trigonal Mg2 O3 Zn1 in P-3m1, (11-20) face, 6.0 Å film by hybrid DFT (HSE06) => calculated minimum direct energy gap 2.835 eV
monoclinic Nb1 O8 Sc1 Ta1 Y1 in P2 by DFT (PBE) => V/N 12 Å3/atom